gas-phase dissociative electron attachment e⁻ + GeMeI2 → GeI2⁻ + CH3 by B2GP-PLYP-D3(BJ)//ωB97X-D3(BJ) (remark: not checked against measurements) → thermochemical threshold energy at 0 K -0.43 eV
NH3 adlayer on the Si/Ti-terminated Ti5Si3(0001) surface, surface cell area 1.44 nm² by rev-vdW-DF2 (remark: the program warned about an electronic state) → work function (5.6 per nm²) 2.25 eV, mean Bader charge per adsorbate (5.6 per nm²) -0.08 e
MoOF* → MoF* + O* on Mo(110) precovered with 8.9 C/nm², surface cell area 1.12 nm² by harmonic transition-state theory on RPBE//rev-vdW-DF2 (remark: the surface itself rearranges; the layer rearranges into a higher form than its reference, and a lower one may exist; the layer has a lower arrangement that the search missed; may include a further rebuilding of the surface) → log10 of the backward rate constant in s⁻¹ (300 °C, per site at unit coverages) 2.7
the reaction Cu(dmap)2(g) + 2 Al(C2H5)3(g) → CuAl2(s) + Hdmap(g) + CH3N(CH3)CH2C(CH3)O(g) + 6 C2H4(g) + 3 H2(g), Hdmap: 1-dimethylamino-2-propanol, dmap: 1-dimethylamino-2-propoxide by RPBE//rev-vdW-DF2 (remark: this method missed its lab check, putting depositions too far uphill) → electronic reaction energy 3.08 eV, reaction free energy with each gas at 1 bar (200 °C) -3.13 eV, reaction free energy with each gas at 1 bar (300 °C) -4.23 eV, reaction free energy with each gas at 1 bar (400 °C) -5.33 eV